1. the 180° domain wall on (010) in polar orthorhombic (Pca21) ZrO2, with the tetragonal pattern reversed and the polar layers shifted by half a cell: r2SCAN+rVV10 mean Zr bond length inside a domain 2.160 angstrom, average length of the bonds formed by Zr at the domain boundary 2.162 angstrom, mean bond length of Zr at the moving wall's transition state 2.236 angstrom